We ran DFT-r2SCAN on ordered Mg₀.₅Hg₀.₅Te (I4̄2d, no. 122) and found that its net moment is 0.0 μB/atom.
When La4Ga2O9 (P21/c) is calculated with r²SCANh, the net moment is 0.0 μB/atom.
We ran DFT-r2SCAN on TiTa₃C₄ (Pm3̄m, no. 221) and found that its net moment is 0.0 μB/atom.
We ran DFT-HSE06 on BaAg₆O₄ (Pnna, no. 52) and found that its net moment is 0.0 μB/atom.
We ran r²SCAN+rVV10 on Ag₂BeSnS₄ (I4̄, no. 82) and found that its net moment is 0.0 μB/atom.
When K₂SrMgSb₂ (Pmc2₁, no. 26) is calculated with r²SCAN+rVV10, the net moment is 0.0 μB/atom.
We ran DFT-r2SCAN on Zr4NbC5 (C2/m) and found that its net moment is 0.0 μB/atom.
When Y3GaO6 (Cmc21) is calculated with DFT-HSE06, the net moment is 0.0 μB/atom.
When Mo₄FeB₃ (I4/mcm, no. 140) is calculated with DFT-r2SCAN, the net moment is 0.0 μB/atom.
When NbW5 (Cmmm) is calculated with rev-vdW-DF2, the net moment is 0.0 μB/atom.
We ran r²SCANh on Sr₆CdSn(BO₃)₆ (R3̄, no. 148) and found that its net moment is 0.0 μB/atom.
We ran DFT-HSE06 on CaTi₄O₉ (P4/n, no. 85) and found that its net moment is 0.0 μB/atom.
When CdSe (P6₂22, no. 180) is calculated with HSE06+D3, the net moment is 0.0 μB/atom.
When CaMgF₄ (Cmc2₁, no. 36) is calculated with r²SCAN+rVV10, the net moment is 0.0 μB/atom.
We ran DFT-r2SCAN on HfCuGa (P6₃/mmc, no. 194) and found that its net moment is 0.0 μB/atom.
When LaNiGe2 (Cmcm) is calculated with DFT-r2SCAN, the net moment is 0.0 μB/atom.
We ran DFT-HSE06 on CdZnSeS (R3m, no. 160) and found that its net moment is 0.0 μB/atom.
When SrPdGa₃ (Cmcm, no. 63) is calculated with DFT-r2SCAN, the net moment is 0.0 μB/atom.
When ordered Hf₀.₅Zr₀.₅W₂ (F4̄3m, no. 216) is calculated with DFT-r2SCAN, the net moment is 0.0 μB/atom.
When Au₂SiTe₂Se (Imm2, no. 44) is calculated with r²SCAN+rVV10, the net moment is 0.0 μB/atom.
When Y4BiTe3 (I4/mmm) is calculated with r²SCAN+D4, the net moment is 0.0 μB/atom.
We ran r²SCAN+rVV10 on wittichenite BiCu₃S₃ and found that its net moment is 0.0 μB/atom.
When HgTa₂O₆ (Pbcn, no. 60) is calculated with DFT-HSE06, the net moment is 0.0 μB/atom.
We ran r²SCAN+rVV10 on MoF₆ (Pnma, no. 62) and found that its net moment is 0.0 μB/atom.
When Mg₃UN₄ (I4/mmm, no. 139) is calculated with DFT-r2SCAN, the net moment is 0.0 μB/atom.
We ran DFT-r2SCAN on Ag₂SnTe₂S (Cmc2₁, no. 36) and found that its net moment is 0.0 μB/atom.
We ran r²SCAN+rVV10 on Tl₂GeS₃ (P1̄, no. 2) and found that its net moment is 0.0 μB/atom.
We ran r²SCANh on beta-HfMo2O8 (C2/c) and found that its net moment is 0.0 μB/atom.
When CaCd₂Se₃ (Imm2, no. 44) is calculated with r²SCAN+rVV10, the net moment is 0.0 μB/atom.
We ran BEEF-vdW on Ba₃CaPd (Cm, no. 8) and found that its net moment is 0.0 μB/atom.
We ran DFT-r2SCAN on Ag₂SiS₃ (P2₁/c, no. 14) and found that its net moment is 0.0 μB/atom.
We ran DFT-r2SCAN on Rb₂GeS₃ (C2/m, no. 12) and found that its net moment is 0.0 μB/atom.